We ran r2SCAN meta-GGA on Ca2AuSbS4 (Pmmm) (at 1.5 GPa) and found that its density of states within about 0.2 eV of the Fermi level is 0.085 states/eV per atom.

We ran GGA-PBEsol on BaB2S4 (Cc) (biaxially strained by +2.4% in the (100) plane) and found that its hole mass (harmonic mean over directions) is 1.933 m_e, its energy relative to the unstrained cell is 5.422 meV/atom and its mean in-plane stress, positive in tension is 1.791 GPa.